Computed values

When the band of the bend of OH bonded to Si (mixed with the motion of the slab's own bonds; the 3rd highest in wavenumber of 3 such; one mode per cell) at the reacting site before the step O-H* + O-MoOCl3* → (O)2MoOCl2* + HCl (earlier: MoOCl4 binds at O-H and loses Cl as HCl) on amorphous SiO2 surface model (OH coverage = 4.1 nm⁻²) (lateral cell size 1.5 nm²) is calculated with r2SCAN+rVV10 (remark: such values missed their lab check in r2SCAN+rVV10; one small patch, and a learned potential made the glass), the harmonic normal-mode frequency is 832 cm⁻¹.